Crystal & Space group & Case & Theory & Remark & Result \\
\hline
the gas-phase dissociative ionization e⁻ + SeF5 → SeF4⁺ + F + 2 e⁻ & - & - & CCSD(T)//ωB97X-D3(BJ) & not checked against measurements & minimum energy thermochemically required for the reaction at 0 K 13.66 eV \\
SnMe(NMe2)3 adsorbed on α-cristobalite SiO2(101) with 4.9 single silanols per nm² & - & coverage 0.61 per nm², intact & rev-vdW-DF2//r²SCAN+rVV10 & the same calculation in r2SCAN+rVV10 missed its lab check & E_ads (negative for stable adsorption) -1.34 eV \\
scandium trialuminide (Al₃Sc) & Pm-3m, cubic & Au_Al, rich limits from the elemental reference phases or the onset of spontaneous vacancy formation, neglecting secondary compound phases & RPBE on r²SCAN geometries & not checked against measurements & solution energy of Au under Al-rich conditions, relative to bulk Au -0.71 eV; solution energy of Au under Sc-rich conditions, relative to bulk Au -1.29 eV \\
the reaction HCHO* → CH2* + O* on Si-terminated C49-TiSi2(021) (axes a < c < b) & - & - & harmonic transition-state theory on RPBE//rev-vdW-DF2 & the surface itself rearranges & log10 k_fwd (s⁻¹) at 200 °C 6.7; log10 k_fwd (s⁻¹) at 300 °C 7.9; log10 k_fwd (s⁻¹) at 400 °C 8.7 \\